NaO6RuW [R3] by r²SCAN+rVV10 => formation energy -1.80 eV atom⁻¹